## orthorhombic platinum silver boride (Pt₂AgB) (Cmmm)
hybrid DFT (HSE06) results
atomic volume: 14.7 Å³ per atom

## tetragonal SrLa₂S₂F₄ (I4/mmm), -0.5% (001) biaxial strain
r2SCAN+rVV10 results
atomic volume: 17.8 Å³ per atom

## orthorhombic intermetallic TaNb₂W₂Ti (Cmmm)
DFT (r2SCAN) results
atomic volume: 17.1 Å³ per atom

## MgCN2 (R-3m), -1.6% uniaxial strain along [11-20]
DFT (PBEsol) results
atomic volume: 10.7 Å³ per atom